## C₁₀H₁₀O₄S₂ [P1̄, triclinic]
r2SCAN+rVV10 results
energy separation between the two highest valence bands: 1.36 eV